Simulation summary

## amorphous SiO<sub>2</sub> with 4.1 OH per 100 Å² of surface, reaction O-H* + B2H6 → O-BH2* + BH3* + H2 (with further changes of bonds), 1.45 nm² cell, gas at 10 Pa
transition-state theory on HSE06-D3(BJ)//r2SCAN+rVV10 results
remark: r2SCAN+rVV10 missed its lab check on sticking probabilities; one patch of a glass that a learned potential made; other bonds change too; the slab has a lower form
Arrhenius parameter E<sub>a</sub> for the rate constant from the adsorbed state at 250 °C: 0.93 eV
log10 of the surface reaction rate constant relative to the adsorbed state, k in s⁻¹, T = 250 °C: 2.1
log10 of the rate constant of the reverse reaction in s⁻¹ at 250 °C: 3.5
base-10 logarithm of the reactive sticking coefficient, 250 °C: -9.2

## a-Si<sub>3</sub>N<sub>4</sub> with 4.3 NH<sub>2</sub>/nm² and 4.3 NH/nm², reaction Ru(PhEt)(Et-chd) → Ru(PhEt)* + Et-chd (Ru(PhEt)(Et-chd) = (1-ethyl-1,4-cyclohexadiene)(ethylbenzene)ruthenium) at a full inhibitor layer of acetic acid (bound by AcOH + NH2* → C2H3O2* + NH3; 4.3 per nm²), less one molecule per cell,, 1.16 nm² cell, gas at 10 Pa
transition-state theory on HSE06-D3(BJ)//r2SCAN+rVV10 results
remark: not checked against measurements; crowded by its periodic images; from a constrained structure, not a true saddle; its edge-sharing tetrahedra may be unusually reactive; one patch of a glass that a learned potential made; the slab has a lower form; with estimated vibrations
Arrhenius parameter E<sub>a</sub> for the rate constant from the adsorbed state at 250 °C: 1.89 eV
log10 of the surface reaction rate constant relative to the adsorbed state, k in s⁻¹, T = 250 °C: -2.2